Calculated properties

the reaction CH3NH* → CH3N* + H* on Ru(10-15)
functional: rev-vdW-DF2
N–H distance in the transition state, breaking bond: 1.48 Å
modulus of the imaginary harmonic frequency of the transition structure on a rigid slab: 1238 cm-1
net atomic Bader charges summed over the adsorbate in the transition state: -0.51 e
ΔZPE‡ (forward): -0.24 eV

gas-phase reaction La(SH)3 → La(SH)2 + SH
functional: ωB97M-V//PBE0-D3(BJ)
remark: not checked against measurements
BDE at 298 K: 401.7 kJ mol⁻¹
reaction Gibbs energy, Δ_rG, at T = 298 K and p = 1 bar: 354 kJ mol⁻¹
reaction Gibbs energy, Δ_rG, at T = 500 K and p = 1 bar: 321 kJ mol⁻¹
reaction Gibbs energy, Δ_rG, at T = 700 K and p = 1 bar: 288 kJ mol⁻¹

an isolated pair of neutral Sn and Pt atoms, lowest electronic state found, spin-unrestricted
functional: scalar-relativistic r²SCAN
remark: spin-contaminated, so the true ground state's may differ
N↑ − N↓ at 0.6 Å separation: 0.00

gaseous PH(CF3), name: hydrido(trifluoromethyl)phosphorus
functional: ωB97M-V//ωB97X-D3(BJ)
cation relaxation energy (E_rearranged − E_neutral geometry): -1.99 eV
anion relaxation energy (E_relaxed − E_neutral geometry): -0.14 eV